First-principles data

Task: estimate the DD-PBE0 on HSE06 geometries result for substitutional C on the O site adjacent to substitutional Y on the Hf site in m-hafnium oxide (charge +2, spin 1/2, on the O site with 3 Hf at a mean 2.08 Å, about C1 symmetry, nucleus: O with 1 C at 1.37 Å, 1 Hf at 2.12 Å and 1 Y at 2.29 Å, 1.37 Å from the atom with the most spin).
Answer: isotropic ¹⁷O hyperfine coupling a -13.1 MHz, axial ¹⁷O hyperfine coupling b (A∥ = a + 2b) -21.3 MHz, quadrupole coupling eQVzz/h of ¹⁷O -7.68 MHz and net spin on the atom (in its Voronoi cell) 0.122 electrons